Calculated properties

At the r2SCAN+D3(BJ) level, a neutral Se vacancy (site 5 of 5) in Hf2Zr2Se5Te3 (P3m1) (36-atom cell) shows a mean radial displacement of the defect's first coordination shell (positive outward) of 0.332 Å and a maximum host-atom displacement of 0.344 Å.
According to r2SCAN, a neutral Cu vacancy (14-fold site) in YCu6Ge2 (P4/mmm) (36-atom cell) has a mean radial displacement of the defect's first coordination shell (positive outward) of -0.035 Å and a maximum host-atom displacement of 0.088 Å.
At the PBEsol level, a neutral Cd-on-Te antisite defect (site 7 of 7) in Cd6ZnTe7 (#160) (42-atom simulation cell) shows a mean radial displacement of the defect's first coordination shell (positive outward) of 0.014 Å and a maximum host-atom displacement of 0.174 Å.
According to PBEsol, a neutral In vacancy defect (next to 2 As and 2 Sb) in In3Al3As4Sb2 (#21) (24-atom simulation cell) has a mean radial displacement of the defect's first coordination shell (positive outward) of -0.403 Å and a maximum host-atom displacement of 0.603 Å.
At the r2SCAN level, a neutral O vacancy (site 4 of 7) in H2Ti6O13 (C2/m) (42-atom cell) shows a mean radial displacement of the defect's first coordination shell (positive outward) of 0.409 Å and a maximum host-atom displacement of 0.480 Å.
At the r2SCAN level, a neutral Pt-on-Fe antisite defect (next to 12 Fe and 2 Pt) in Fe8Pt (#139) (27-atom simulation cell) shows a mean radial displacement of the defect's first coordination shell (positive outward) of 0.027 Å and a maximum host-atom displacement of 0.069 Å.
According to r2SCAN, a neutral P-on-Al antisite (next to 1 P and 3 Sb) in Al5P2AsSb2 (Cm) (30-atom cell) has a mean radial displacement of the defect's first coordination shell (positive outward) of 0.067 Å and a maximum host-atom displacement of 0.236 Å.
At the r2SCAN level, a neutral Nb vacancy defect in ZrNbRh6 (#194) (48-atom simulation cell) shows a mean radial displacement of the defect's first coordination shell (positive outward) of -0.025 Å and a maximum host-atom displacement of 0.066 Å.
According to r2SCAN, a neutral Al vacancy defect in Sc2AlSi2 (#71) (40-atom simulation cell) has a mean radial displacement of the defect's first coordination shell (positive outward) of -0.105 Å and a maximum host-atom displacement of 0.110 Å.
At the r2SCAN level, a neutral La vacancy defect in La2Pt3IrSn4 (#21) (30-atom simulation cell) shows a mean radial displacement of the defect's first coordination shell (positive outward) of 0.008 Å and a maximum host-atom displacement of 0.169 Å.
According to r2SCAN, a neutral N vacancy defect (next to 2 B) in Al2B4N3P3 (#21) (48-atom simulation cell) (remark: doubtful: a label or description may not fit the structure that was computed) has a mean radial displacement of the defect's first coordination shell (positive outward) of 0.380 Å.
At the HSE06 level, a neutral Ta vacancy defect in K3TaSeTe3 (#160) (32-atom simulation cell) shows a mean radial displacement of the defect's first coordination shell (positive outward) of -0.548 Å and a maximum host-atom displacement of 2.436 Å.
According to r2SCAN, a neutral Ti-on-Ir antisite defect (8-fold site) in MgTi2FeIr2Ga2 (#115) (32-atom simulation cell) has a mean radial displacement of the defect's first coordination shell (positive outward) of 0.018 Å and a maximum host-atom displacement of 0.049 Å.
At the r2SCAN level, a neutral Cu vacancy defect in AgCu2I4 (#111) (28-atom simulation cell) shows a mean radial displacement of the defect's first coordination shell (positive outward) of 0.024 Å and a maximum host-atom displacement of 0.081 Å.
According to r2SCAN, a neutral Zr-on-Ga antisite defect in Zr4CoGa (#124) (24-atom simulation cell) has a mean radial displacement of the defect's first coordination shell (positive outward) of 0.074 Å and a maximum host-atom displacement of 0.088 Å.
At the r2SCAN level, a neutral Ag vacancy defect (next to 10 Ag and 2 Al) in Ag7Al (#12) (32-atom simulation cell) shows a mean radial displacement of the defect's first coordination shell (positive outward) of -0.044 Å and a maximum host-atom displacement of 0.114 Å.
According to r2SCAN, a neutral Ga vacancy defect (site 2 of 3) in Sr2Au3Ga4Bi (#115) (30-atom simulation cell) has a mean radial displacement of the defect's first coordination shell (positive outward) of 0.034 Å and a maximum host-atom displacement of 0.145 Å.
At the PBEsol level, a neutral In vacancy defect in Au6In2Sn (#12) (27-atom simulation cell) shows a mean radial displacement of the defect's first coordination shell (positive outward) of -0.242 Å and a maximum host-atom displacement of 0.567 Å.
At the r2SCAN level, a neutral Ca vacancy defect (12-fold site) in Ca2Pd3Sb4 (#139) (36-atom simulation cell) shows a mean radial displacement of the defect's first coordination shell (positive outward) of 0.008 Å and a maximum host-atom displacement of 0.060 Å.
According to HSE06, a neutral F vacancy defect (site 1 of 4) in InNH5OF4 (#2) (24-atom simulation cell) (remark: doubtful: the result may have an error that comes from the set-up or the analysis) has a mean radial displacement of the defect's first coordination shell (positive outward) of 0.198 Å.
At the r2SCAN+D3(BJ) level, a neutral S-on-Se antisite defect (site 1 of 4) in Hf2TiS2Se4 (#156) (36-atom simulation cell) shows a mean radial displacement of the defect's first coordination shell (positive outward) of -0.041 Å and a maximum host-atom displacement of 0.042 Å.
According to r2SCAN, a neutral Mo vacancy defect in HfMoSi (#62) (24-atom simulation cell) has a mean radial displacement of the defect's first coordination shell (positive outward) of -0.057 Å and a maximum host-atom displacement of 0.140 Å.
According to r2SCAN, a neutral Sr vacancy in SrCaCuGe2Si (Fmmm) (24-atom cell) has a mean radial displacement of the defect's first coordination shell (positive outward) of -0.009 Å and a maximum host-atom displacement of 0.046 Å.
At the r2SCAN level, a neutral In vacancy defect (next to 8 In and 4 Sc) in Sc2In3 (#83) (30-atom simulation cell) shows a mean radial displacement of the defect's first coordination shell (positive outward) of -0.046 Å and a maximum host-atom displacement of 0.066 Å.